Calculated properties

formula & space group & method & K0 [GPa] \\
\hline
copper aluminum ditelluride (CuAlTe₂) & Pna2₁ & r2SCAN & 56 \\
CaZn₂MnN₁₆H₃₂Cl₈ & P2/m & r2SCAN+rVV10 & 28 \\
BeSiN2 & Pca21 & r2SCAN & 228 \\
NaMgSnPS & P63mc & r2SCAN+rVV10 & 42 \\